{"formula": "amorphous InGaZnO4 with a low mass density of 4.75 g cm⁻³", "case": "Ga atom (bonded to 4 O; 2.68 Å from the defect) at interstitial H (charge +1; as a hydroxyl; nearest metals Ga at 2.5 Å, Ga at 2.7 Å, In at 2.8 Å, Ga at 3.3 Å and Ga at 3.9 Å)", "xc": "DFT-r2SCAN", "remark": "such values missed their lab check; a learned potential made the glass; includes a lasting rearrangement of the glass", "C_Q(⁷¹Ga) [MHz]": -26.5, "electric field gradient asymmetry parameter": 0.35}